First-principles data

WMoSi$_{4}$ (space group C2/m), (100) slab, 15.7 Å thick film; optB88-vdW (remark: doubtful: it includes the strain energy of another functional's geometry); surface formation energy 2.4 J m⁻²